First-principles data

Formula & Space group & Functional & Remark & Result \\
\hline
orthorhombic francium palladium selenide (Fr$_2$PdSe$_2$) & No. 71 & r²SCAN+rVV10 & - & Pd–Se nearest-neighbor distance 2.51 angstrom; Fr–Se nearest-neighbor distance 3.68 angstrom \\
BaTaF7 & Pa-3 & DFT-r2SCAN & - & density-of-states mass of conduction electrons 26 mₑ; effective density of states in the conduction band at 300 K 3.4e+21 per cm³; energy offset of the second conduction band from the first 0.00 eV; density of states effective mass of holes 49 mₑ; N$_V$ (300 K) 8.5e+21 per cm³; valence-band separation E$_{v1}$ − E$_{v2}$ 0.00 eV \\
orthorhombic La$_3$In$_2$ intermetallic & No. 71 & DFT-r2SCAN & - & volume per atom 32.2 Å³ per atom \\
cubic TiVRhAl intermetallic & No. 216 & DFT-r2SCAN & - & saturation magnetic polarisation J$_s$ 0.60 T \\
Cs2LiTmBr6 & Fm-3m & DFT-HSE06 & 4f levels left out & theoretical energy gap 5.51 eV \\
monoclinic Ca$_2$VO$_3$(AsO$_4$) & No. 8 & DFT-r2SCAN & - & B/G 2.40; speed of sound (longitudinal) 6.28 km/s; shear wave velocity 3.25 km/s; average sound speed v$_{avg}$ 3.64 km/s; Debye temperature (Θ$_D$) 444 K; κ$_{min}$ 1.2 W/m·K \\
rhombohedral scandium cobalt silicide (ScCo$_3$Si$_7$) & No. 167 & DFT-r2SCAN & - & worst-axis ρ$_{0λ}$ 91.5 ×10⁻¹⁶ Ω m² \\
rhombohedral NiPd$_2$Sn$_4$ intermetallic & No. 166 & DFT-r2SCAN & - & unscreened intraband plasma energy 6.36 eV; minimum unscreened plasma energy over polarizations 4.61 eV; first (lowest) plasmon energy 14.21 eV; LSPR quality factor −ε′/ε″ (λ = 633 nm) 0.20; solar absorptance α$_s$ (opaque) 33 %; luminous transmittance of a 10 nm thick film 19 % \\